interstitial O at the coincidence interface of IrAl(110) with O-terminated α-quartz SiO2(0001) (area per solute 1.27 nm², supercell with 10:6 surface cells, rotation angle 0°, in-plane strains in SiO2 of 1.4% and -0.6%) was studied in RPBE (remark: not checked against measurements; an idealized interface, with no sites tried inside the SiO2; the partner has distorted; may depend strongly on the coverage), where its minimum segregation energy over all sites, referenced to an interstitial site in bulk IrAl (negative = attractive) equals -3.54 eV.